KCaI2Br [P21/m]
functional: r2SCAN+rVV10
cell volume per atom: 39.1 Å³ per atom